Computed values

Crystal; Symmetry; Case; Theory; Remark; Result
α-CaF2; -; Ca-site Er, atoms exchanged with reservoirs of the pure elements; rev-vdW-DF2 with HSE06 band edges; "the guest's 4f shell is frozen; not checked against measurements"; "midgap formation energy -1.36 eV; defect charge state q (EF at midgap) 1 e"
Cl elimination from adsorbed SiH2Cl2 to adsorbed SiH2Cl on Si-terminated IrSi(011) (lattice axes b < a < c) carrying 7.6 preadsorbed Si/nm²; -; surface cell area 1.57 nm²; optB88-vdW//rev-vdW-DF2; "the same calculation in rev-vdW-DF2 missed its lab check on clean surfaces' barriers; the surface itself rearranges"; reverse Ea relative to isolated adsorbed products 1.46 eV
zinc-blende GaAs; F-43m; Ga on As's site next to Ga on As's site, charge -1, spin 1/2, about C1 symmetry, nucleus: Ga with 4 Ga at 2.39 to 2.55 Å, part of the defect and with the most spin; HSE06; "sensitive to the k-mesh; rough, as it's sensitive to the k-mesh; the isotropic part lacks core polarization"; "isotropic hf interaction constant a of ⁶⁹Ga -81.9 MHz; dipolar hyperfine coupling T(⁶⁹Ga) (A∥ = A_iso + 2T) 72.4 MHz"
Pmc2₁ MgZnO2 with an F-for-O substitution level of 1.56% (6.6×10²⁰ cm⁻³); -; ordered alloy, periodic array of neutral dopants, site beside 2 Mg and 2 Zn, at the undoped r2SCAN lattice, site symmetry m, no spin-orbit coupling; TASK on r2SCAN geometries; "not checked against measurements; another form is close in energy, and other methods may prefer it"; "shift of the lowest VBM sublevel (doped − undoped) -0.054 eV; spectral weight of the lowest VBM-derived level 30 %; energy of the second-lowest VBM-derived level in the doped crystal relative to the undoped VBM 0.024 eV; VBM spectral weight (second split component from the bottom) 61 %"
H interstitial inside the layer of free-standing monolayer 1T-HfSe2; -; -; r2SCAN+rVV10; "depends on the cell's size; the same atoms are lower as another defect; not checked against measurements"; binding energy of the free neutral atom to the sheet (positive if bound) 0.88 eV
bare hexagonal La2O3(0001); -; ordered monolayer of the amine C4H11N (R-NH2 → RNH2*, R = butyl), 3.74 molecules/nm², 2 per cell; rev-vdW-DF2; -; "total number of gauche linkages in the tails 0 per cell; mean molecule–substrate bond count 1 per molecule; average N–La bond length (molecule–surface) 2.75 Å"
amorphous In-Ga oxide (In:Ga = 1:1); -; "O atom (bonded to 1 In and 2 Ga; 3.39 Å from the defect) at an O vacancy holding one H (charge -1; as H on metal; the missing O was bonded to 4 In; nearest metals In at 2.0 Å, In at 2.1 Å, In at 2.3 Å, In at 2.4 Å and In at 3.8 Å)"; HSE06 on r2SCAN geometries; "such values missed their lab check; a learned potential made the glass; it may ionize in a larger cell; metals trap two of the electrons, and in HSE06 such forms are almost never as stable as charge +1"; ¹⁷O quadrupole coupling C_Q (eQV_zz/h) 5.53 MHz
bare Rh(111); -; band of the antisymmetric deformation of CH3 bonded to O (2 modes per cell) at the reacting site before the step OMe* → O* + CH3* (earlier: OMe is adsorbed alone), 1.0 nm² cell; PBEsol; not checked against measurements; absolute IR intensity A per cell (E-field perpendicular to the surface) 0.0 km/mol
bare Mo(110); -; "surface Mo atom (bonded to 10 Mo, and to 2 C and Mo of the adsorbate; 0.2 Å above the adsorbate-free surface's top heavy atom; one of 3 alike) beside intact adsorbed Mo(C6H6)2, coverage 0.89 per nm²"; r2SCAN ΔSCF on r2SCAN+rVV10 geometries; "its lab check passed, but had no case like this; partly dissociated, with a bond stretched by over 18%"; "BE(Mo 3d5/2) relative to the Fermi edge with single-line experimental calibration 228.01 eV; Mo 3d5/2 binding energy shift relative to the substrate peak 0.11 eV; ΔBE_initial(Mo 3d5/2) vs. substrate peak 0.17 eV; final-state contribution to the Mo 3d5/2 core-level shift relative to the substrate peak -0.06 eV"
MoP; P-6m2; interstitial Sn; RPBE on r2SCAN geometries; "not checked against measurements; it pushes an atom of P off its site"; dissolution energy of Sn, referenced to bulk Sn 7.29 eV
layered hexagonal (held flat) GaN with Ca on 16.7% of the cation sites and Nb on 8.33% of the cation sites; -; stress-free, one quasi-random Ga36Ca8Nb4N48 cell; r2SCAN+rVV10; -; "V/N_cation 24.04 Å^3; axial ratio 1.341"
hydroxylated m-HfO2(-111) with 2.3 terminal and 2.3 bridging OH groups per nm²; -; reaction Co(CO)3(NO) → Co(CO)2(NO)* + CO (neutral ligand's displacement), 1.31 nm² surface cell; transition-state theory on rev-vdW-DF2//r2SCAN+rVV10; "not checked against measurements; a higher saddle may lie on the way; the products lie above the transition state"; "log10(rate/s⁻¹) per free site from the gas at 1 Torr, 100 °C -5.9; log10(rate/s⁻¹) per free site from the gas at 1 Torr, 200 °C -4.5; log10(rate/s⁻¹) per free site from the gas at 1 Torr, 300 °C -3.6; log10(rate/s⁻¹) per free site from the gas at 1 Torr, 400 °C -2.9"
(0001)-oriented wurtzite ZnO between short-circuited nitrogen-terminated TiN(111) electrodes; -; 8 cation planes thick, rock-salt TiN strained to fit the film, single domain, at the interface that the polarization points toward; r2SCAN+rVV10; "not checked against measurements; an electrode reconstructed; an interface reacted"; "interlayer spacing between the last cation layer of the film and the first electrode layer 1.93 Å; buckling of the first electrode layer 0.08 Å; areal charge density σ of the nearer electrode half from Bader analysis -3.63 e/nm²; mean O Bader charge (outermost O sites of the film) -1.25 e; z(outermost O) − z(outermost cations) in the film (z pointing outward) -0.62 Å"
GaN(0001) with three Cl for every four top Ga atoms; -; one impact of a neutral 50 eV Ar atom, perpendicular impact 0.1 Å from the topmost atom (Cl), trajectory 0.13 Å from Cl at +2.1 Å relative to the top and 0.40 Å from Ga at the top, substrate T = 0 K, depth referenced to the highest host atom, negative values above it; r2SCAN molecular dynamics; one trajectory, not a mean; "potential energy change at 42.9 fs 12.14 eV; potential energy change at 62.2 fs 20.73 eV; potential energy change at 82.4 fs 24.65 eV; potential energy change at 103.3 fs 31.45 eV; potential energy change at 124.3 fs 31.50 eV; potential energy change at 165.5 fs 29.02 eV"
bare TiN(100) surface; -; ordered monolayer of the phosphonic acid C11H26NO3P (R-PO(OH)2 → RPO3H* + ½ H2, R = 11-aminoundecyl), 3.74 molecules/nm², 1 per cell; optB88-vdW on rev-vdW-DF2 geometries; "not checked against measurements; noisy by about 0.05 eV"; bare-substrate work function 3.20 eV
reaction Hf(MeCp)2N* + H* → Hf(MeCp)N* + MeCpH* on Hf/N-terminated HfN(100); -; MeCpH: 1-methylcyclopentadiene; harmonic transition-state theory on r2SCAN+rVV10//rev-vdW-DF2; "the same calculation in rev-vdW-DF2 missed its lab check on barriers; an adsorbate's ring lies on the surface, and has nearly left its metal; the saddle is only one stage's, and another may be higher; the barrier may be far too high, as the path may not begin at the reactant's lowest pose; DFT didn't follow the whole path"; "log10(kf/s⁻¹) at 200 °C, per site at unit coverages -10.0; log10(kf/s⁻¹) at 300 °C, per site at unit coverages -6.0; log10(kf/s⁻¹) at 400 °C, per site at unit coverages -3.2"
a shorted capacitor of polar (Pca21) Hf0.5Zr0.5O2 (111) between Ir(111) electrodes; -; 6 cation planes thick, ordered alloy, fcc Ir strained to fit the film, abrupt single-domain model, polarization counted from cubic fluorite, with 1/2 O removed for each outermost cation at its top interface, polarized away from the top interface; r2SCAN+rVV10; the same calculation in HSE06 missed its lab check; "EC − EF at the interface that the polarisation points away from 1.99 eV; conduction-band offset from the electrode Fermi level (P toward the interface) 2.27 eV; Φp (P pointing away from the interface) 2.58 eV; depth of the valence-band maximum below the electrode Fermi level (P toward the interface) 2.30 eV"
Ag at the Ir Σ3 (112)[1-10] symmetric tilt GB (fcc); -; 1 solute atom per 0.72 nm²; r2SCAN; only its sign was checked against measurements; "Rice-Wang change in cleavage work per impurity atom (negative when embrittling), impurity at its minimum-energy site on either cleaved surface -1.61 eV; work of separation with solute minus that without, per area (solute at the most stable site of either fracture surface) -0.36 J/m^2"
orthorhombic MoN; No. 62; Mo-site Zr, rich limits from the elemental reference phases or the onset of spontaneous vacancy formation, neglecting secondary compound phases; optB86b-vdW on r2SCAN geometries; "not checked against measurements; the perfect host can distort, which makes this less sure"; "solution energy of Zr under Mo-rich conditions, relative to bulk Zr -1.88 eV; solution energy of Zr under N-rich conditions, relative to bulk Zr -2.96 eV"
amorphous indium gallium oxide with an atomic In:Ga ratio of 1:5; -; "O atom (bonded to 3 Ga; 3.72 Å from the defect) at interstitial H (charge -1; as H on metal; nearest metals Ga at 1.6 Å, Ga at 1.9 Å, Ga at 2.6 Å, Ga at 2.9 Å and Ga at 3.0 Å)"; LAK on r2SCAN geometries; "such values missed their lab check; a learned potential made the glass; usually not the lowest form at this charge"; ¹⁷O quadrupole coupling C_Q (eQV_zz/h) 4.67 MHz
amorphous InGaZnO_x (In/Ga/Zn molar ratio 1/3/2); -; "O atom (bonded to 1 In, 1 Ga and 2 Zn; 3.71 Å from the defect) at an O vacancy holding two H (charge +2; as one H on metal and a hydroxyl; the missing O was bonded to 1 Ga and 3 Zn; nearest metals Zn at 1.8 Å, Zn at 1.9 Å, Ga at 2.2 Å, Zn at 2.9 Å and Ga at 3.3 Å)"; LAK on r2SCAN geometries; "such values missed their lab check; a learned potential made the glass"; ¹⁷O quadrupole coupling C_Q (eQV_zz/h) 2.18 MHz
interstitial H near the interface of Al2O3 on In-terminated InAs(001); -; 4.5 Å into the amorphous Al2O3 from interface 2, the lower cation-terminated (001) face of InAs against Al2O3, bonded to 1 O at charge +1, bonded to 2 Al at charge -1; r2SCAN; "one site in one model; shallow levels aren't counted; includes a wider rearrangement of the stack"; sole stable charge state within the InAs band gap 1 e
cubic Ni3Si; No. 221; Ni-site Be, rich limits from the elemental reference phases or the onset of spontaneous vacancy formation, neglecting secondary compound phases; RPBE on r2SCAN geometries; not checked against measurements; "solution energy of Be under Ni-rich conditions, relative to bulk Be -0.25 eV; solution energy of Be under Si-rich conditions, relative to bulk Be -0.81 eV"
bare Cu2O(111) surface; -; "surface Cu atom (bonded to 2 O, and to Cl of the adsorbate; level with the adsorbate-free surface's top heavy atom) beside reacted Si2Cl6 (split into Cl4Si2 (on Cu and O) and 2 × Cl (on Cu)), areal coverage of 0.81 per square nanometer"; r2SCAN ΔSCF on r2SCAN+rVV10 geometries; "its lab check passed, but had no case like this; another termination may be more stable; the surface is metastable, as it has a lower form; its calibration, in a metal, may not carry over; other products may be lower; less sure, as electrons probably drifted into a level that the hole pulls down; less sure for a transition metal in a compound"; EB(Cu 2p3/2) (adsorbate-free surface E_vac = 0, calibrated to one experimental line) 937.09 eV